wurtzite AlN (P63mc), Ge on Al's site next to interstitial N, in its lowest form at each charge by hybrid DFT (HSE06) (remark: not checked against measurements) → thermodynamic transition level ε(+1/0) relative to the valence band maximum at a hydrostatic volumetric strain of -1.5% 1.885 eV, thermodynamic transition level ε(+1/0) relative to the valence band maximum at a hydrostatic volumetric strain of +1.5% 1.936 eV, CTL (+1/0) referenced to the valence band edge, -2% in-plane biaxial strain on (001) 1.937 eV, CTL (+1/0) referenced to the valence band edge, +2% in-plane biaxial strain on (001) 1.821 eV, (+1/0) charge transition level above the VBM at -1% strain under uniaxial stress along [100], most favorable defect orientation 1.906 eV, (+1/0) charge transition level above the VBM at +1% strain under uniaxial stress along [100], most favorable defect orientation 1.884 eV